First-principles data

Calculations on wurtz-kesterite ZnLi2GeSe4 with DFT-PBEsol yield an enthalpy of formation of -0.76 eV/atom.
With HISS, we obtain for As2GaN3 (No. 156) (remark: doubtful: it relaxed to a cell whose proportions differ from the given one's by over 8%) a theoretical min. direct gap of 1.845 eV.
Calculations on Pt2NiCuAl2 (R3m) with hybrid DFT (HSE06) yield a DOS within ~0.2 eV of EF of 0.296 states/eV per atom.
With DFT (r2SCAN), we obtain for PtTi3N (No. 221) (on the lattice of Cr3PtN) a theoretical E_gap of 0.00 eV.
With DFT (r2SCAN), we obtain for InSc6N7 (No. 139) an electron effective mass m* of 0.27 m_e.
Calculations on Ag2LaBaSb2 (No. 164) with WC yield a mean atomic volume of 28.4 Å³ per atom.
With SevenNet-l3i5 (machine-learned potential), we obtain for Ta6C5 (No. 12) (+1% biaxial strain in the (001) plane) a softest optical mode frequency at q = 0 (negative if unstable) of 87.24 cm⁻¹.
Calculations on ordered CdGe0.5Si0.5P2 (No. 82) with hybrid DFT (HSE06) yield a theoretical min. direct gap of 2.088 eV and a hole effective mass (harmonic mean over directions) of 0.276 m_e.
Calculations on Pb4Cd2S3Se3 (C2/m) with DFT-PBEsol yield an enthalpy of formation of -0.52 eV/atom.
Calculations on HfMo5 (P4/mmm) with PET-OMat-S (machine-learned potential) yield a softest optical mode frequency at q = 0 (negative if unstable) of 82.22 cm⁻¹.
Calculations on KCs2Cl3 (No. 164) with DFT-PBEsol yield a total (electronic + ionic) dielectric constant of 5.9.
Calculations on Fe5Ga (Cmmm) (+0.8% biaxial strain in the (001) plane) with DFT (r2SCAN) yield a net magnetization of 2.19 Bohr magnetons per atom.
Calculations on Cr2MnSe4 (No. 2) with DFT (LDA) (remark: doubtful: it includes the strain energy of another functional's geometry) yield an enthalpy of formation of -0.46 eV/atom.
With EAM (force field), we obtain for PtCo2Ti (No. 123) (-2.25% biaxial strain in the (001) plane, other dimensions held) (remark: doubtful: it relaxed to a cell whose proportions differ from the given one's by over 8%; without LO-TO splitting) a top zone-centre optical mode of 330 cm⁻¹.
With DFT (LDA), we obtain for BaCaAu2Ag2 (P-3m1) a DOS within ~0.2 eV of EF of 0.303 states/eV per atom.
With optB88-vdW, we obtain for MoP (P-6m2) (+1.5% biaxial strain in the (0001) plane, other dimensions held) a DOS within ~0.2 eV of EF of 0.461 states/eV per atom, an avg. Fermi velocity vF of 5.413 10⁵ m/s, an intraband plasma frequency ωp (isotropic average) of 5.103 eV, an ωp (basal plane) of 4.843 eV, a Drude plasma frequency for light polarized along c of 5.585 eV and an orientationally averaged ρλ figure of merit of 11.58 10⁻¹⁶ Ω m².
Calculations on Zn2Ni2Sr (No. 69) with MACE-MPA-0 (machine-learned potential) yield a mean atomic volume of 18.2 Å³ per atom.
Calculations on potassium azide (KN3) (No. 123) with DFT-PBEsol yield a theoretical E_gap of 3.55 eV.
Calculations on YMg2Si2 (No. 123) (+1.6% biaxial strain in the (001) plane, other dimensions held) with HSEsol (remark: without LO-TO splitting) yield a top zone-centre optical mode of 485 cm⁻¹.
Calculations on ordered AlSb0.2As0.8 (No. 71) with DFT-PBEsol (remark: without LO-TO splitting) yield a top zone-centre optical mode of 323 cm⁻¹.
Calculations on W2Mo2SSe7 (P3m1) with LAK yield a theoretical E_gap of 0.60 eV.
With MS0, we obtain for CuCsI2 (No. 129) an electron effective mass m* of 0.43 m_e.
With PET-OMAD-S (machine-learned potential), we obtain for InAlPBi (No. 115) (remark: without LO-TO splitting) a top zone-centre optical mode of 348 cm⁻¹.
Calculations on ZnLiRbS2 (No. 15) with MS0 yield a theoretical min. direct gap of 3.541 eV.